A surface Ru atom (bonded to 6 Al and 4 Ru, and to F of the adsorbate; 0.1 Å above the adsorbate-free surface's top heavy atom) beside intact adsorbed CF3 on bare RuAl(110) (coverage 1.00 per nm²) was studied in r2SCAN ΔSCF on r2SCAN+rVV10 geometries (remark: its lab check passed, but had no case like this; at best metastable, as a reacted form is lower), where its ΔEB(Ru 3d5/2) relative to the substrate line equals -0.06 eV, its Ru 3d5/2 XPS shift due to initial-state effects, measured from the substrate's own peak equals 0.08 eV and its screening component of the substrate-referenced ruthenium 3d5/2 binding-energy shift equals -0.14 eV.
A Ru atom (in a molecule with no bond to the surface; bonded to 7 C) of intact adsorbed tricarbonyl(1,3-cyclohexadiene)ruthenium on amorphous SiO2 with 4.1 OH groups/nm² (adsorption density 0.69 nm⁻²) was studied in HSE06 ΔSCF on r2SCAN+rVV10 geometries (remark: not checked against measurements; one small patch, and a learned potential made the glass; the surface is metastable, as it has a lower form; less sure for a transition metal in a compound), where its core-level Ru 3d5/2 binding-energy shift (relative to Ru bonded to 7 C in gaseous Ru(chd)(CO)3) equals -0.30 eV.
A Ru atom (bonded to 4 O, and to N of the surface) of intact adsorbed RuO4 on pristine TiN(100) (adsorption density 0.86 nm⁻²) was studied in PBEsol ΔSCF on r2SCAN+rVV10 geometries (remark: not checked against measurements; partly dissociated, with a bond stretched by over 18%; less sure for a transition metal in a compound), where its XPS chemical shift of Ru 3d5/2 vs. Ru bonded to 4 O in RuO4(g) (adsorbate-free surface work function added) equals -11.55 eV.
A Ru atom (bonded to 10 C) of intact adsorbed (benzene)(1,3-cyclohexadiene)ruthenium on O-precovered Ru(0001) (0.25 ML, hcp sites, 2×2) (adsorption density 0.99 nm⁻²) was studied in PBEsol ΔSCF on r2SCAN+rVV10 geometries (remark: not checked against measurements; less sure for a transition metal in a compound), where its core-level Ru 3d5/2 binding-energy shift (relative to Ru bonded to 10 C in gaseous Ru(C6H6)(chd), after adding the adsorbate-free surface's work function) equals -0.17 eV.
Within r2SCAN ΔSCF on r2SCAN+rVV10 geometries, a Ru atom (in O3Ru; bonded to 3 O, and to 2 Si of the surface) of reacted RuO4 (split into O2Ru (on Si) and 2 × O (on Si)) on silicon (100) surface in the 2×1 reconstruction with one hydrogen atom bonded to each dimer atom (adsorption density 0.85 nm⁻²) (remark: not checked against measurements; other products may be lower; less sure, as electrons probably drifted into a level that the hole pulls down; less sure for a transition metal in a compound) is found to have a Ru 3d5/2 binding energy shift relative to Ru bonded to 4 O in gas-phase RuO4 of -11.20 eV and a final-state effect on the Ru 3d5/2 core-electron binding energy shift from Ru bonded to 4 O in gaseous RuO4 of -3.32 eV.